First-principles data

The band of the antisymmetric C-H stretch of CH3 bonded to N (mixed with the C-H stretch of CH3 bonded to N; the lower in wavenumber of 2 such; 2 modes per cell) at the reacting site after the step HfCp(NMe2)3 → Hf(C5H5)(NMe2)2* + NMe2* on bare Si(100), with buckled dimers (p(2×2)) (1.2 nm² cell) was studied in r2SCAN+rVV10 (remark: not checked against measurements; the product may have lower forms), where its IR band intensity per simulation cell (electric field along the surface normal) equals 3.6 km/mol. The band of the rock of CH3 bonded to Si (mixed with the antisymmetric Si-C stretch of CH3 bonded to Si; the 3rd highest in wavenumber of 3 such; 2 modes per cell) at the reacting site before the step O-SiMe3* + AlMe3 → O-AlMe2* + SiMe4 (earlier: SiMe3(NMe2) binds at O-H and loses NMe2 as HNMe2) on hydroxylated alpha-Al2O3 (0001) carrying 15.3 × 10¹⁴ bridging OH/cm² (cell area 1.4 nm²) was studied in r2SCAN+rVV10 (remark: not checked against measurements), where its IR band intensity per simulation cell (electric field along the surface normal) equals 13 km/mol.